Computed values

- OCCH₂CC(O)O on Ir(100): optB88-vdW//rev-vdW-DF2 (remark: the same calculation in rev-vdW-DF2 missed its lab check) formation energy (gas-phase references: H₂O, CH₄, H₂) 4.31 eV